Relaxed structures from a DFT study of interstitial C near the interface of SiO2 on 4H-SiC(1-100)

They can include metastable forms and reference structures, such as a clean host or a free molecule. Learned potentials proposed many of the starting structures, and made any amorphous part.

A periodic cell (C81H4O69Si112), relaxed in r2SCAN:
266
Lattice="12.3112 0 0 0 10.0772 0 -0.1149 0.7693 25.09" pbc="T T T"
Si 4.523 5.292 0.14
Si 7.661 5.145 0.156
C 7.758 7.064 0.174
C 1.468 7.183 0.249
C 4.546 7.213 0.219
H 2.998 10.034 0.187
Si 1.463 5.287 0.323
Si 10.741 5.147 0.364
C 10.735 7.042 0.378
C 6.081 4.589 1.016
Si 6.085 2.706 1.129
Si 3.006 2.784 1.136
Si 6.148 7.771 1.053
Si 9.178 2.706 1.239
Si 12.28 2.658 1.175
C 9.157 4.548 1.159
C 12.288 4.542 1.193
C 3.026 4.679 1.184
Si 3.021 7.771 1.168
Si 9.2 7.76 1.192
Si 12.265 7.764 1.2
C 3.02 9.641 1.213
C 12.219 9.643 1.204
C 6.153 9.659 1.15
C 9.178 9.657 1.183
Si 4.58 0.211 2.022
C 1.51 2.094 2.05
C 4.542 2.11 2.004
Si 1.48 0.205 2.056
Si 7.65 0.197 2.089
Si 10.708 0.19 2.106
C 7.619 2.094 2.067
C 10.731 2.084 2.087
Si 6.108 5.223 2.857
Si 9.177 5.217 2.928
Si 3.035 5.253 2.947
C 3.034 7.142 2.942
C 6.144 7.123 2.853
C 9.199 7.115 2.948
Si 12.274 5.206 2.962
C 12.276 7.108 2.958
Si 1.501 2.714 3.828
Si 4.563 2.717 3.798
Si 7.64 2.713 3.83
Si 10.732 2.71 3.846
C 4.582 4.607 3.798
C 7.635 4.6 3.803
C 10.721 4.597 3.832
Si 7.657 7.742 3.812
Si 10.736 7.738 3.843
Si 1.5 7.753 3.842
Si 4.594 7.757 3.785
C 1.488 9.641 3.833
C 4.586 9.646 3.804
C 7.657 9.63 3.846
C 1.504 4.602 3.851
C 10.724 9.626 3.862
Si 3.039 0.191 4.702
Si 6.114 0.193 4.709
Si 9.191 0.188 4.738
Si 12.269 0.191 4.731
C 3.037 2.087 4.704
C 6.102 2.087 4.694
C 9.188 2.086 4.723
C 12.271 2.087 4.722
Si 1.499 5.232 5.623
Si 4.584 5.233 5.58
Si 7.65 5.231 5.586
Si 10.73 5.231 5.607
C 1.502 7.126 5.621
C 4.592 7.13 5.574
C 7.661 7.124 5.591
C 10.738 7.121 5.616
Si 3.036 2.711 6.475
Si 6.116 2.71 6.462
Si 9.199 2.712 6.497
Si 12.267 2.713 6.493
C 3.049 4.602 6.497
C 6.113 4.597 6.467
C 9.195 4.601 6.487
C 12.262 4.602 6.507
Si 3.053 7.748 6.486
Si 9.199 7.749 6.494
Si 12.271 7.748 6.511
Si 6.127 7.751 6.475
C 3.04 9.636 6.482
C 6.123 9.638 6.482
C 9.203 9.637 6.508
C 12.272 9.636 6.505
C 4.581 2.083 7.333
C 1.49 2.086 7.364
C 7.654 2.086 7.359
C 10.74 2.094 7.403
Si 1.5 10.268 7.379
Si 4.583 10.265 7.358
Si 7.663 10.269 7.375
Si 10.742 10.272 7.401
Si 6.117 5.23 8.236
C 6.14 7.122 8.246
Si 3.051 5.228 8.284
Si 9.202 5.234 8.268
Si 12.257 5.231 8.289
C 3.059 7.123 8.274
C 9.206 7.127 8.272
C 12.269 7.124 8.295
Si 1.483 2.704 9.133
Si 4.589 2.71 9.086
Si 7.657 2.713 9.127
C 7.65 4.6 9.103
Si 4.619 7.737 9.145
C 4.593 9.621 9.126
C 7.675 9.639 9.149
Si 10.746 2.719 9.192
C 1.487 4.594 9.155
C 4.605 4.598 9.172
C 10.723 4.611 9.216
Si 1.511 7.748 9.158
Si 7.671 7.753 9.154
Si 10.727 7.754 9.188
C 1.499 9.635 9.159
C 10.752 9.643 9.181
C 3.048 2.053 9.92
C 6.105 2.075 9.966
C 9.19 2.085 10.027
Si 3.058 10.232 10.012
Si 6.125 10.268 10
C -0.019 2.104 10.115
Si -0.025 10.277 10.087
Si 9.212 10.279 10.05
Si 1.485 5.24 10.922
Si 7.646 5.24 10.85
C 1.519 7.131 10.937
C 4.663 7.117 10.932
C 7.68 7.138 10.938
Si 4.647 5.224 10.985
Si 10.718 5.263 11.023
C 10.713 7.156 10.997
Si 3.035 2.704 11.618
Si 6.066 2.68 11.719
Si 9.208 2.69 11.8
C 3.034 4.592 11.75
C 9.121 4.567 11.78
Si 3.111 7.702 11.779
Si -0.029 7.77 11.813
Si 6.173 7.805 11.833
C 3.075 9.573 11.796
C 6.138 9.678 11.768
C 9.221 9.698 11.84
Si -0.016 2.76 11.934
C 6.207 4.554 11.865
C -0.044 4.655 11.931
Si 9.177 7.821 11.873
C -0.015 9.632 11.884
C 4.515 2.093 12.596
C 7.603 2.119 12.637
C 1.612 2.054 12.658
C 10.733 2.092 12.721
Si 1.572 10.227 12.693
Si 4.592 10.279 12.657
Si 7.649 10.331 12.678
Si 10.765 10.296 12.788
O 8.7 4.944 13.154
O 3.284 6.931 13.235
O 12.243 7.112 13.317
Si 7.157 4.45 13.529
Si 2.994 5.339 13.457
O 6.384 7.491 13.461
O 8.98 7.56 13.504
Si 0.086 5.513 13.615
H 10.663 2.479 13.748
O 7.306 2.837 13.892
O 2.125 2.527 13.959
Si 3.77 2.777 14.131
H 4.627 9.821 14.061
O 1.567 5.253 14.2
O 1.747 9.726 14.226
O 7.613 9.715 14.192
O 4.011 4.406 14.33
Si 7.661 8.084 14.329
O 10.846 9.824 14.356
O 11.387 5.089 14.797
O 6.665 5.126 14.876
O 4.217 2.075 15.491
O 2.832 7.744 15.742
Si 1.795 8.999 15.665
O 7.669 7.794 15.919
Si 11.224 9.397 15.875
O 0.274 8.512 15.956
O 11.035 3.094 16.443
Si 11.35 4.683 16.361
Si 6.137 5.159 16.398
O 5.106 6.411 16.475
O 10.004 8.626 16.563
O 11.532 0.606 16.788
Si 4.019 7.529 16.837
O 2.311 10.092 16.762
Si 4.219 2.839 16.919
O 5.51 3.78 16.966
O 2.976 3.862 17.078
O 0.467 4.928 17.128
O 10.146 5.466 17.078
O 4.659 9.028 17.107
Si 8.551 8.343 17.201
O 7.444 5.262 17.294
Si 11.718 2.028 17.452
O 0.958 2.42 17.694
Si 3.619 10.151 17.731
Si 1.553 3.924 17.822
O 4.195 1.576 17.942
O 7.862 9.674 17.878
Si 8.831 5.545 18.019
O 3.279 7.107 18.225
O 8.7 7.159 18.332
O 11.053 2.139 18.912
O 8.965 4.378 19.153
O 3.229 9.593 19.207
O 1.842 4.327 19.359
Si 8.112 10.233 19.409
Si 3.381 8.013 19.566
O 9.671 9.792 19.568
O 7.956 1.798 19.71
O 4.882 7.773 20.135
Si 8.614 3.247 20.294
O 11.754 8.16 20.318
O 7.099 9.326 20.354
Si 11.314 2.148 20.512
O 2.154 7.601 20.51
Si 10.731 9.374 20.714
Si 1.224 4.334 20.853
Si 6.296 8.009 20.902
O 0.217 3.083 20.987
O 0.422 5.739 21.034
O 7.15 6.621 21.008
O 11.6 10.713 21.02
O 9.938 2.759 21.094
Si 0.654 7.342 21.064
O 7.83 4.15 21.417
O 9.729 9.004 21.921
O 2.417 4.114 21.953
Si 7.889 5.63 22.127
O 9.307 6.468 22.313
O 0.621 7.886 22.573
C 5.572 7.973 22.645
Si 9.423 7.918 23.05
O 2.888 9.025 23.134
O 5.798 6.885 23.174
Si 2.67 4.458 23.513
O 7.592 5.319 23.72
Si 1.36 8.797 23.663
Si 4.393 8.965 23.703
O 0.727 10.308 23.689
O 5 10.49 23.683
O 4.009 5.351 23.78
O 7.641 0.915 23.856
O 10.476 0.877 23.891
O 1.393 5.39 23.919
O 8.037 8.281 23.885
H 10.675 5.497 24.045
O 10.682 8.144 24.053
Si 11.957 1.047 24.579
Si 6.169 1.13 24.551
Si 9.059 1.217 24.608
O 2.788 3.214 24.589
O 5.936 2.732 24.741
O 12.194 2.664 24.783
O 9.077 2.834 24.829

A periodic cell (C81H4O69Si112), relaxed in r2SCAN:
266
Lattice="12.3112 0 0 0 10.0772 0 -0.1149 0.7693 25.09" pbc="T T T"
Si 7.696 5.169 0.223
Si 4.623 5.323 0.232
C 7.791 7.076 0.224
C 1.533 7.197 0.232
C 4.64 7.248 0.18
H 3.069 10.05 0.19
Si 1.562 5.309 0.304
Si 10.795 5.156 0.352
C 10.774 7.047 0.363
Si 3.071 2.807 1.143
C 6.155 4.597 1.109
Si 3.091 7.79 1.143
Si 6.204 7.797 1.075
Si 0.028 2.666 1.166
Si 6.146 2.716 1.167
Si 9.232 2.711 1.241
C 0.052 4.551 1.153
C 9.217 4.554 1.164
C 3.086 4.689 1.197
Si 0.006 7.772 1.174
Si 9.25 7.77 1.205
C 3.076 9.655 1.214
C 6.21 9.682 1.179
C 9.231 9.666 1.186
C 12.274 9.653 1.194
Si 4.63 0.222 2.036
C 1.569 2.106 2.042
C 4.592 2.122 2.016
Si 1.534 0.213 2.053
Si 7.708 0.207 2.104
Si 10.763 0.197 2.101
C 7.681 2.102 2.087
C 10.79 2.093 2.081
Si 0.019 5.215 2.945
Si 6.163 5.237 2.907
Si 9.228 5.226 2.938
C 0.009 7.116 2.939
C 6.184 7.136 2.872
C 3.087 7.154 2.927
Si 3.087 5.266 2.961
C 9.243 7.123 2.959
Si 1.549 2.723 3.829
Si 4.608 2.727 3.813
Si 7.693 2.722 3.847
Si 10.783 2.716 3.845
C 4.626 4.617 3.822
C 7.691 4.609 3.829
C 10.777 4.604 3.826
Si 10.784 7.745 3.842
Si 1.545 7.761 3.83
Si 4.636 7.768 3.795
Si 7.701 7.752 3.825
C 1.533 9.649 3.83
C 4.629 9.657 3.816
C 1.549 4.611 3.852
C 7.705 9.639 3.859
C 10.773 9.634 3.86
Si 0.003 0.197 4.732
Si 3.08 0.198 4.709
Si 6.158 0.201 4.719
Si 9.24 0.195 4.744
C 0.008 2.094 4.723
C 3.079 2.095 4.711
C 6.149 2.095 4.703
C 9.241 2.092 4.729
Si 1.535 5.239 5.627
Si 4.619 5.24 5.598
Si 7.694 5.239 5.605
Si 10.773 5.236 5.607
C 1.539 7.133 5.614
C 4.626 7.137 5.583
C 7.698 7.131 5.602
C 10.777 7.128 5.616
Si -0.005 2.718 6.497
Si 3.072 2.717 6.484
Si 6.153 2.716 6.473
Si 9.24 2.717 6.504
C -0.012 4.607 6.512
C 3.081 4.607 6.507
C 6.15 4.604 6.48
C 9.238 4.606 6.496
Si -0.003 7.754 6.511
Si 3.085 7.753 6.491
Si 6.161 7.756 6.484
Si 9.237 7.755 6.5
C -0.002 9.642 6.507
C 3.074 9.642 6.488
C 6.158 9.644 6.491
C 9.242 9.643 6.513
C 4.616 2.088 7.34
C 1.526 2.09 7.371
C 7.693 2.09 7.365
C 10.779 2.098 7.409
Si 1.534 10.273 7.385
Si 4.615 10.27 7.366
Si 7.698 10.274 7.381
Si 10.778 10.277 7.406
Si 6.146 5.233 8.249
Si -0.025 5.235 8.296
Si 3.077 5.232 8.294
Si 9.234 5.237 8.277
C -0.014 7.128 8.297
C 3.083 7.126 8.278
C 6.165 7.125 8.254
C 9.235 7.13 8.276
Si 1.511 2.706 9.142
Si 4.616 2.712 9.094
Si 7.687 2.715 9.136
C 7.679 4.603 9.112
C 4.617 9.623 9.134
Si 10.774 2.722 9.199
C 1.513 4.596 9.163
C 4.63 4.601 9.182
C 10.75 4.613 9.226
Si 4.642 7.739 9.153
Si 1.536 7.751 9.164
Si 7.697 7.755 9.159
Si 10.753 7.757 9.193
C 1.525 9.638 9.165
C 7.7 9.641 9.152
C 10.778 9.646 9.184
C 3.075 2.054 9.928
C 6.131 2.076 9.973
C 9.218 2.087 10.035
Si 3.081 10.233 10.024
Si 6.149 10.269 10.006
C 0.007 2.106 10.12
Si -0.001 10.279 10.091
Si 9.235 10.281 10.052
Si 1.502 5.241 10.931
Si 7.664 5.239 10.862
C 1.538 7.132 10.941
C 4.678 7.117 10.94
C 7.697 7.137 10.941
Si 4.664 5.223 10.998
Si 10.735 5.264 11.034
C 10.731 7.156 11.001
Si 3.054 2.704 11.627
Si 6.084 2.677 11.728
Si 9.227 2.689 11.811
C 3.049 4.591 11.763
C 9.136 4.567 11.797
Si 3.126 7.7 11.791
Si -0.01 7.772 11.814
Si 6.188 7.802 11.834
C 3.089 9.572 11.812
C 6.153 9.676 11.773
C 9.233 9.695 11.836
Si 0 2.759 11.94
C 6.222 4.551 11.873
C -0.029 4.656 11.94
Si 9.192 7.82 11.877
C -0.002 9.632 11.884
C 4.531 2.091 12.611
C 7.62 2.113 12.645
C 1.625 2.054 12.657
C 10.752 2.085 12.73
Si 1.578 10.228 12.701
Si 4.608 10.277 12.669
Si 7.665 10.325 12.683
Si 10.771 10.287 12.783
O 8.706 4.939 13.172
O 3.292 6.925 13.246
O -0.045 7.119 13.318
Si 7.162 4.441 13.543
Si 2.995 5.334 13.472
O 6.392 7.479 13.46
O 8.986 7.553 13.505
Si 0.088 5.521 13.623
H 10.685 2.466 13.759
O 7.321 2.827 13.9
O 2.129 2.525 13.959
Si 3.772 2.77 14.144
H 4.646 9.817 14.073
O 1.564 5.247 14.214
O 1.708 9.736 14.24
O 7.623 9.705 14.194
Si 7.665 8.074 14.331
O 10.796 9.772 14.336
O 4.005 4.399 14.351
O 11.354 5.13 14.788
O 6.639 5.093 14.891
O 4.184 2.063 15.513
O 2.764 7.749 15.742
Si 1.728 9.002 15.677
O 7.65 7.772 15.917
Si 11.165 9.379 15.864
O 0.211 8.487 15.952
Si 11.264 4.685 16.338
O 10.965 3.093 16.366
Si 6.045 5.161 16.39
O 5.035 6.427 16.412
O 9.939 8.67 16.612
O 11.527 0.618 16.699
Si 3.957 7.535 16.828
O 2.233 10.09 16.786
Si 4.123 2.825 16.942
O 5.381 3.813 16.991
O 2.831 3.786 17.091
O 0.363 4.929 17.132
O 10.03 5.417 17.063
O 4.591 9.033 17.104
Si 8.481 8.336 17.229
O 7.323 5.284 17.322
Si 11.564 2.021 17.419
O 0.759 2.441 17.835
Si 3.547 10.137 17.751
Si 1.424 3.92 17.856
O 7.717 9.629 17.896
O 4.118 1.565 17.967
Si 8.728 5.525 18.022
O 3.24 7.086 18.214
O 8.648 7.139 18.346
O 10.712 2.027 18.785
O 8.815 4.35 19.158
O 3.167 9.563 19.22
O 1.727 4.39 19.377
Si 7.901 10.201 19.438
Si 3.282 7.976 19.572
O 9.466 9.767 19.618
O 7.706 1.782 19.696
O 4.723 7.696 20.233
Si 8.386 3.226 20.287
Si 11.023 2.091 20.376
O 1.987 7.57 20.422
O 11.597 8.136 20.366
O 6.9 9.3 20.382
O 12.149 3.166 20.686
Si 10.572 9.36 20.722
Si 0.947 4.298 20.79
O 11.454 10.71 20.939
O 9.675 2.638 21.069
O 0.281 5.743 21.105
Si 0.534 7.345 21.076
Si 6.057 8.065 21.072
O 6.915 6.704 21.277
O 7.673 4.191 21.422
O 1.921 3.744 21.974
O 9.614 9.016 21.965
Si 7.775 5.649 22.178
O 9.229 6.444 22.298
O 5.529 8.495 22.523
O 0.618 7.924 22.572
O 4.006 4.91 22.78
Si 9.356 7.888 23.061
O 2.963 8.968 23.109
Si 2.54 4.259 23.349
C 4.776 5.678 23.473
Si 1.431 8.805 23.637
Si 4.498 8.983 23.632
O 0.799 10.323 23.68
O 7.497 5.393 23.773
O 4.946 10.562 23.794
O 7.665 0.92 23.875
O 10.526 0.889 23.895
O 1.622 5.48 23.871
O 7.991 8.232 23.916
H 10.705 5.504 24.03
O 10.644 8.125 24.031
Si 12.015 1.053 24.566
Si 6.194 1.152 24.577
Si 9.098 1.22 24.607
O 2.884 3.253 24.578
O -0.041 2.675 24.767
O 5.995 2.767 24.768
O 9.118 2.841 24.83

A periodic cell (C81H4O69Si112), relaxed in r2SCAN:
266
Lattice="12.3112 0 0 0 10.0772 0 -0.1149 0.7693 25.09" pbc="T T T"
C 4.616 7.191 0.128
Si 4.54 5.269 0.187
C 7.748 7.026 0.228
C 1.492 7.167 0.236
H 3.036 10.029 0.184
Si 7.649 5.117 0.288
Si 1.488 5.276 0.316
Si 10.748 5.127 0.37
C 10.728 7.018 0.362
Si 3.033 2.772 1.131
C 6.07 4.567 1.103
Si 3.058 7.754 1.122
Si 6.161 7.756 1.066
Si 12.297 2.636 1.163
Si 6.098 2.686 1.167
C -0.004 4.523 1.181
C 9.178 4.521 1.195
C 3.041 4.668 1.195
Si 9.209 7.739 1.205
Si 12.275 7.746 1.17
C 3.042 9.621 1.203
C 6.169 9.642 1.178
C 9.19 9.635 1.188
C 12.232 9.624 1.193
Si 9.192 2.676 1.25
Si 1.497 0.183 2.044
Si 4.591 0.192 2.033
C 1.53 2.077 2.036
C 4.551 2.089 2.022
Si 7.665 0.177 2.103
Si 10.725 0.17 2.101
C 7.636 2.074 2.089
C 10.751 2.063 2.086
Si 6.106 5.211 2.907
C 3.056 7.131 2.916
C 6.142 7.109 2.869
C 12.281 7.093 2.937
Si 3.047 5.243 2.957
Si 9.191 5.201 2.955
Si 12.286 5.191 2.956
C 9.204 7.098 2.961
Si 1.514 2.699 3.822
Si 4.569 2.702 3.812
Si 7.653 2.699 3.846
Si 10.746 2.694 3.847
C 4.581 4.593 3.826
C 7.645 4.587 3.826
C 10.738 4.582 3.84
Si 1.511 7.74 3.82
Si 4.6 7.747 3.792
Si 7.661 7.728 3.822
Si 10.746 7.724 3.841
C 1.498 9.627 3.824
C 4.593 9.633 3.814
C 1.513 4.589 3.85
C 7.668 9.616 3.858
C 10.736 9.612 3.86
Si 3.045 0.178 4.703
Si 6.123 0.181 4.715
Si 9.203 0.175 4.741
Si 12.28 0.177 4.726
C 3.042 2.074 4.71
C 6.111 2.074 4.704
C 9.202 2.073 4.729
C 12.284 2.074 4.72
Si 1.504 5.221 5.624
Si 4.585 5.222 5.599
Si 7.657 5.221 5.603
Si 10.74 5.219 5.613
C 1.509 7.116 5.608
C 4.595 7.119 5.58
C 7.665 7.113 5.6
C 10.745 7.11 5.615
Si 3.04 2.702 6.481
Si 6.122 2.701 6.471
Si 9.208 2.702 6.503
Si 12.275 2.703 6.493
C 3.049 4.592 6.507
C 6.117 4.588 6.48
C 9.204 4.591 6.497
C 12.269 4.592 6.511
Si 3.055 7.739 6.486
Si 6.13 7.741 6.48
Si 9.205 7.739 6.496
Si 12.279 7.739 6.505
C 3.045 9.627 6.482
C 6.129 9.628 6.486
C 9.21 9.627 6.509
C 12.278 9.626 6.5
C 4.585 2.075 7.338
C 1.495 2.077 7.367
C 7.662 2.078 7.365
C 10.748 2.086 7.406
Si 1.504 10.26 7.376
Si 4.588 10.257 7.357
Si 7.668 10.261 7.377
Si 10.747 10.264 7.397
Si 6.12 5.223 8.247
Si 3.051 5.222 8.292
Si 9.205 5.227 8.276
Si 12.26 5.224 8.293
C 3.059 7.116 8.275
C 6.141 7.115 8.251
C 9.208 7.12 8.274
C 12.272 7.117 8.291
Si 1.485 2.698 9.136
Si 4.591 2.705 9.091
Si 7.661 2.708 9.133
C 7.653 4.595 9.113
Si 4.62 7.732 9.148
C 4.597 9.616 9.122
C 7.676 9.633 9.149
Si 10.749 2.714 9.196
C 1.486 4.588 9.161
C 4.606 4.594 9.179
C 10.725 4.605 9.223
Si 1.511 7.743 9.157
Si 7.672 7.748 9.157
Si 10.729 7.748 9.186
C 1.501 9.63 9.152
C 10.751 9.637 9.172
C 3.05 2.05 9.923
C 6.108 2.073 9.972
C 9.193 2.082 10.033
Si 3.061 10.229 10.002
Si 6.126 10.265 10.001
Si 9.212 10.275 10.046
C -0.016 2.099 10.117
Si -0.027 10.272 10.072
Si 1.48 5.236 10.927
Si 7.643 5.236 10.861
C 1.517 7.127 10.935
C 4.663 7.115 10.936
C 7.678 7.135 10.942
Si 4.645 5.222 10.993
Si 10.715 5.258 11.03
C 10.711 7.151 10.994
Si 3.036 2.702 11.622
Si 6.066 2.682 11.726
Si 9.207 2.689 11.808
C 3.03 4.59 11.754
C 9.118 4.566 11.793
Si 3.107 7.702 11.776
Si -0.032 7.765 11.809
Si 6.172 7.803 11.838
C 3.078 9.573 11.776
C 6.135 9.677 11.77
C 9.216 9.695 11.832
Si -0.015 2.755 11.939
C 6.203 4.556 11.878
C -0.049 4.65 11.94
Si 9.176 7.819 11.871
C -0.024 9.628 11.854
C 4.515 2.093 12.6
C 7.601 2.122 12.646
Si 1.563 10.218 12.648
C 1.614 2.046 12.659
C 10.734 2.083 12.724
Si 4.585 10.28 12.653
Si 7.647 10.333 12.675
Si 10.763 10.286 12.768
O 8.694 4.943 13.168
O 3.274 6.934 13.235
O 12.236 7.108 13.314
Si 2.986 5.342 13.457
O 6.387 7.493 13.468
O 8.981 7.559 13.502
Si 7.149 4.455 13.552
Si 0.077 5.511 13.625
H 10.666 2.461 13.755
O 7.301 2.838 13.902
O 2.132 2.496 13.969
Si 3.774 2.781 14.136
O 1.697 9.624 14.138
H 4.605 9.818 14.058
O 1.56 5.248 14.204
O 7.616 9.721 14.189
O 4.007 4.413 14.325
Si 7.668 8.091 14.329
O 10.834 9.771 14.318
O 11.382 5.1 14.819
O 6.658 5.133 14.906
O 4.244 2.122 15.508
Si 1.778 8.984 15.605
O 2.833 7.751 15.749
Si 11.236 9.411 15.846
O 7.692 7.82 15.923
O 0.266 8.493 15.953
Si 11.349 4.73 16.395
Si 6.145 5.195 16.439
O 11.018 3.15 16.529
O 5.12 6.459 16.537
O 11.622 0.673 16.637
O 10.005 8.729 16.606
O 2.298 10.195 16.556
Si 4.213 2.893 16.934
Si 3.993 7.556 16.88
O 5.52 3.815 17.011
O 2.997 3.954 17.074
O 0.474 4.991 17.139
O 10.154 5.528 17.113
Si 8.544 8.409 17.209
O 4.571 9.076 17.177
O 7.464 5.292 17.324
Si 11.782 2.036 17.419
O 1.008 2.479 17.639
Si 3.481 10.224 17.663
Si 1.572 3.991 17.816
O 4.107 1.621 17.946
O 7.815 9.729 17.863
Si 8.841 5.623 18.054
O 3.206 7.122 18.237
O 8.697 7.234 18.342
O 11.175 1.968 18.902
O 2.807 9.673 19.035
O 8.969 4.535 19.268
O 1.835 4.36 19.365
Si 8.03 10.373 19.365
Si 3.116 8.144 19.496
O 8.034 1.941 19.561
O 9.53 9.805 19.639
O 4.609 8.216 20.089
Si 8.711 3.269 20.286
O 6.82 9.8 20.32
O 1.936 7.632 20.433
O 11.548 8.045 20.4
Si 11.402 2.046 20.501
Si 10.578 9.315 20.769
Si 1.247 4.293 20.87
O 7.018 7.302 20.871
Si 5.931 8.565 20.893
O 10.063 2.771 21.017
O 0.339 2.952 20.974
O 0.372 5.657 21.093
Si 0.51 7.279 21.097
O 11.528 10.607 21.073
C 6.449 6.228 21.413
O 7.922 3.908 21.562
O 2.473 4.13 21.947
O 9.544 8.925 21.942
Si 7.842 5.348 22.321
O 9.177 6.336 22.368
O 5.489 8.599 22.438
O 0.575 7.852 22.597
Si 9.275 7.817 23.059
O 2.911 8.951 23.099
Si 2.769 4.491 23.496
Si 1.383 8.765 23.64
Si 4.449 8.983 23.604
O 0.745 10.278 23.682
O 4.119 5.391 23.779
O 4.884 10.557 23.814
O 7.623 0.875 23.879
O 10.478 0.853 23.892
O 7.437 5.226 23.888
O 1.478 5.405 23.908
O 7.894 8.14 23.899
O 10.555 8.097 24.032
H 10.666 5.457 24.055
Si 11.969 1.022 24.565
Si 6.153 1.123 24.584
Si 9.056 1.187 24.611
O 2.864 3.244 24.576
O -0.1 2.641 24.771
O 5.967 2.732 24.775
O 9.077 2.808 24.836
